DFT results

[DFT-PBEsol] InAlN2 (space group P3m1, no. 156), -1.6% [1-100] uniaxial strain (remark: without LO-TO splitting): ω_max(Γ) = 712 cm⁻¹
[DFT-r2SCAN] hexagonal Y2O3 (space group P-3m1, no. 164), +0.75% [1-100] uniaxial strain: ΔE vs. the undeformed cell = 0.172 meV per atom, σ_uniaxial (tensile > 0) = 0.584 GPa
[GAM] monoclinic AlNbO4: mean electronic dielectric constant ε_∞ = 4.129, polarization-averaged long-wavelength refractive index = 2.032
[DFT-PBEsol] Na2HgSiS3Te (space group Cm, no. 8): transverse acoustic velocity v_T in polycrystalline form = 1.632 km s⁻¹, θ_D^el = 186.9 K
[DFT (LDA)] rock salt BaO (space group Fm-3m, no. 225): B_0 = 86 GPa [measured: bulk modulus = 70.7 GPa (298 K, adiabatic)]
[DFT-r2SCAN] Ag4SiGeSeS5 (space group Cm, no. 8): V/N = 22.3 A^3/atom
[DFT-r2SCAN] MgLuPt2Al2 (space group P-3m1, no. 164): crystal density = 10.16 g/cm³, nearest-neighbor distance averaged over all atoms = 2.675 Å, lattice constant a = 4.389 Å, lattice constant c = 6.305 Å, Lu-site bond length averaged over the 14 nearest neighbours = 3.117 Å
[DFT-r2SCAN] NiSn (space group P63/mmc): lattice constant a = 3.946 Å, lattice constant c = 5.043 Å, crystal density = 8.663 g/cm³, nearest-neighbor distance averaged over all atoms = 2.563 Å, shortest Sn nearest-neighbour distance = 2.604 Å, longest Sn bond length in the first coordination shell = 2.604 Å [measured: a = 4.048, c = 5.123 Å (NiAs type, 298 K)]
[DFT-PBEsol] ScAuAg (space group I4mm), -1% uniaxial strain along [110] (remark: without LO-TO splitting): ω_max(Γ) = 224 cm⁻¹
[DFT-r2SCAN] SrBiAsO6 (space group P312, no. 149): lowest zone-center optical phonon frequency (negative if imaginary) = 110.6 cm⁻¹, mean electronic dielectric constant ε_∞ = 3.820, polarization-averaged long-wavelength refractive index = 1.954, birefringence n_∥ − n_⊥ relative to the optic axis = -0.320
[DFT-PBEsol] CaTiV2O8 (space group I-4m2, no. 119), at the lattice parameters of CaZrV2O8: calculated min. direct gap = 1.580 eV
[DFT-PBEsol] NbCo5 (space group P-62m, no. 189): V/N = 11.2 A^3/atom
[DD-RSH-CAM] NaLi3HfS4 (space group P-43m): calculated band gap E_g = 5.89 eV
[DFT-PBEsol] Nb4Ru (space group Fmmm, no. 69) (remark: without LO-TO splitting): ω_max(Γ) = 228 cm⁻¹
[DFT-r2SCAN] LaVO4 (space group I41/a), at 1.5 GPa: calculated min. direct gap = 3.616 eV
[DFT-r2SCAN] CsNbOBrCl3 (space group P1) (remark: without LO-TO splitting): ω_max(Γ) = 786 cm⁻¹
[DFT-r2SCAN] Sr2YAgSe4 (space group P2/m, no. 10), pressure: 8 GPa: lowest zone-center optical phonon frequency (negative if imaginary) = 35.96 cm⁻¹, mean electronic dielectric constant ε_∞ = 6.477, polarization-averaged long-wavelength refractive index = 2.545
[DFT-r2SCAN] K3Ag2AuF6 (space group C2/m, no. 12) (remark: doubtful): reciprocal of the direction-averaged inverse hole effective mass = 6.836 m_e
[DFT-r2SCAN] B4PAsSb2 (space group Amm2, no. 38), (010)-plane biaxial strain: +1.5%: lowest zone-center optical phonon frequency (negative if imaginary) = 99.75 cm⁻¹, Tr(κ_L)/3 at 300 K = 131.9 W/m-K, Tr(κ_L)/3 at 300 K with zero isotopic mass variance = 152.5 W/m-K
[DFT-r2SCAN] Ba2PdGe (space group R3m): room-temperature resistivity = 51.9 μΩ cm
[r2SCAN+rVV10] CdIn2SiAs2P2 (space group Fmm2, no. 42): E_f = -0.28 eV per atom
[DFT-r2SCAN] Ca2VO3 (space group Immm), -1.6% uniaxial strain along [010]: net spin moment = 0.00 μB per atom
[DFT (LDA)] LiAgSe (space group F-43m), on the lattice of LiAgTe: lowest zone-center optical phonon frequency (negative if imaginary) = 77.38 cm⁻¹
[DFT-PBEsol] Ta2TiMoSi4 (space group Pmm2, no. 25): E_f = -0.39 eV per atom